First-principles data

HSE06 run on 4H-SiC [P63mc], N on C's site next to Si on C's site, 4H polytype, charge 0, spin 1/2, on the hexagonal site of C and the quasi-cubic site of C, about Cs symmetry, nucleus: Si with 2 C at 1.87 Å, 1 N at 1.91 Å and 1 Si at 2.17 Å, with the most spin (remark: this charge is never the stable one) finished: atomic spin population (Voronoi partitioning) = 0.177 electrons, s-orbital spin population in the atom's PAW sphere = 0.013 electrons, PAW-sphere p spin population of the atom = 0.042 electrons, d-projected spin magnetization within the atom's PAW sphere = 0.019 electrons
r2SCAN + harmonic transition-state theory run on oxygen vacancy near the a-HfO₂/a-SiO₂ interface, 1.3 Å into the amorphous HfO2 from interface 2, total charge +1, reaction: H in the O vacancy → the vacancy + H on a nearby anion (remark: one path at one site in one model; only H's modes are counted; no tunnelling; not checked against measurements) finished: hydrogen-to-deuterium isotope effect on the forward reaction rate at 125 °C = 1.4, hydrogen-to-deuterium isotope effect on the forward reaction rate at 400 °C = 1.4, deuterium kinetic isotope effect (k_H/k_D) for the backward reaction at 125 °C = 3.0, deuterium kinetic isotope effect (k_H/k_D) for the backward reaction at 400 °C = 2.1
LC-ωPBE-D3(BJ)/SMD//B3LYP-D4 run on cleavage of the Si–O bond by H₃PO₄ in water for the Si(OSiH₃)(OH)₂-OSiH₃ cluster model of SiO₂, etchant 1 mol dm⁻³, 1 additional explicit solvent water, associative mechanism (remark: this method missed its lab check; the change with temperature is unreliable) finished: lg(k/s⁻¹) per bond from Eyring theory at 80 °C and c(etchant) = 1 mol/L = -0.4, lg(k/s⁻¹) per bond from Eyring theory at 160 °C and c(etchant) = 1 mol/L = -0.1
r2SCAN run on amorphous In₂O₃, O atom (bonded to 4 In; to 3 In without the defect; 2.65 Å from the defect) at interstitial H (charge -1; as a hydroxyl; nearest metals In at 2.6 Å, In at 2.7 Å, In at 2.7 Å, In at 2.9 Å and In at 3.5 Å) (remark: not checked against measurements; a learned potential made the glass; it may ionize in a larger cell; metals trap two of the electrons, and in HSE06 such forms are almost never as stable as charge +1; includes a lasting rearrangement of the glass; without the cell's charged background, about 0.2 eV higher per unit of positive charge; with the core hole its sign may differ) finished: O 1s binding energy shift in the initial-state approximation, relative to the O mean in the pristine film = 0.00 eV, O 1s BE shift (initial state only, same atom, defective minus pristine) = -0.21 eV
r2SCAN+rVV10 run on SiH2Cl2 adsorbed on graphite(0001), coverage 0.77 per nm², intact finished: E_def,surf = 0.00 eV, adsorbate distortion energy = 0.00 eV, ΔE_int of the deformed adsorbate and slab = -0.37 eV, nonlocal dispersion contribution to the adsorption energy = -0.27 eV, ΔE_ZPE on adsorption = 0.01 eV, harmonic wavenumber of the highest-frequency adsorbate mode = 2274 cm^-1
RPBE run on CoSi₂ [Fm3̄m, #225], fluorite phase, (111)[11̄0] shear deformation with the remaining strain components free to relax (remark: not checked against measurements; in r2SCAN an instability sets in before the peak) finished: engineering shear strain γ_m corresponding to the stress maximum = 35 %
TASK run on O-vacancy complex with 2 N in place of 2 neighboring O, near the interface between amorphous HfO₂ and the amorphous In₂O₃ beneath it, a-In₂O₃ side of interface 1, d = 2.4 Å (remark: one site in one model; the glass itself may hold the carrier; the defect moves or rebonds away from this site; includes a wider rearrangement of the stack; an unsure charge correction; the same calculation in HSE06 missed its lab check) finished: (+5/0) charge transition level above the a-In₂O₃ VBM = 1.27 eV
transition-state theory on HSE06-D3(BJ)//r2SCAN+rVV10 with a CCSD(T) cluster correction run on H-terminated Ge(110) except at the reaction site, reaction F* + H* → HF(g) (recombinative desorption) at two bonded surface atoms (Ge-F and Ge-H), lateral cell area of 1.36 nm² (remark: r2SCAN+rVV10 missed its lab check on barriers) finished: log₁₀ of the first-order rate constant for barrier crossing at 300 °C, in s⁻¹ = -6.7, log₁₀ of the first-order rate constant for barrier crossing at 400 °C, in s⁻¹ = -3.7, log₁₀ of the first-order rate constant for barrier crossing at 500 °C, in s⁻¹ = -1.5
PBEsol (partly with r2SCAN force constants) + T-matrix and Boltzmann transport run on α-Ga₂O₃ [R3̄c, #167], N on the O site, defect charge +5, off-center N resembling an interstitial next to a vacancy, scattering by free carriers excluded, 1e20 defects per cm³, at 300 K within the RTA (remark: the same calculation in r2SCAN missed its lab check on dopants that give free carriers; the defect's scattering is probably a little low) finished: vibrational frequency below which modes carry 50% of the phonon heat flux = 1.9 THz, phonon MFP Λ at κ_cum/κ_L = 50% = 50 nm
HISS run on MgO, vacant Mg site, spin state with total moment 2 μB for defect charge 0 and 1 μB for defect charge -1 (remark: such values missed their lab check) finished: vertical emission energy for radiative capture of an electron by the defect in charge state 0 = 4.85 eV, vertical absorption energy for exciting a valence band electron to the defect at charge 0 = 2.96 eV
r2SCAN+rVV10 run on amorphous InGaZnO4 with 6.9 OH per nm², band of the Ga-O stretch of OH bonded to Ga (one mode per cell) at the reacting site before the step O-AlCl2* + H2O → O-AlCl(OH)* + HCl (earlier: AlCl3 monomer binds at O-H and loses Cl as HCl), 1.2 nm² cell (remark: not checked against measurements; one small patch, and a learned potential made the glass) finished: IR intensity per cell with the field normal to the surface = 8.0 km/mol
r2SCAN with HSE06 band edges run on rhombohedral LaAlO3 [R-3c], Mg on Al's site (remark: a further charge may be stable; this method missed its lab check) finished: q_max (stable charge states) = 0.00 e, minimum stable charge state = -1 e